| Compound | System | Functional | Segregation energy relative to bulk silicon [eV] | Impurity segregation energy (interface minus bulk GaP) [eV] | E(impurity in GaP) − E(impurity in Si) [eV] |
|---|---|---|---|---|---|
| interstitial H at the GaP/Si(001) interface | 1.69 x 10^14 cm^-2 | HSE06 hybrid DFT | -0.07 | -0.34 | 0.27 |